DFT results

| Formula | System | Functional | Remark | Energy relative to 0.75 perovskite SrZrO3 + 0.25 perovskite SrHfO3 [meV per formula unit] |
|---|---|---|---|---|
| Hf-alloyed SrZrO3 perovskite with 2 Hf on the Zr sublattice per 8 formula units | disorder modeled by one quasirandom supercell at zero stress | DFT-LDA | not checked against measurements | 0.6 |